| Formula | Space group | Method | ΔEf [eV/atom] | experiment |
|---|---|---|---|---|
| Hg₂₇S₂₆Br | F-43m, no. 216 | HSE06 | -0.25 | - |
| Ni₂SnTe₂ | P6₃/mmc, no. 194 | r²SCAN+rVV10 | -0.29 | - |
| Pt7Sn8TcS8 | P1 | r²SCANh | -0.62 | - |
| pseudobrookite cobalt dititanate | - | HSE06 | -2.81 | - |
| Am₂CoAl₄Ge₂ | I4/mmm, no. 139 | r2SCAN | -0.57 | - |
| Cu₃GaO₆ | C2/m, no. 12 | r2SCAN | -0.81 | - |
| vacancy-ordered double perovskite potassium hexachlorotitanate(IV) | - | r²SCAN+rVV10 | -2.15 | formation enthalpy = -1747 kJ/mol |
| MgCd₂ZnSe₄ | I-4, no. 82 | r2SCAN | -0.96 | - |
| SmGeO | R-3m, no. 166 | r2SCAN | -2.32 | - |
| Gd₂Pt | Pnma, no. 62 | r2SCAN | -0.92 | - |
| LaTh₃S₄ | C2/m, no. 12 | r2SCAN | -2.13 | - |
| UPt | Cmcm | r2SCAN | -0.84 | - |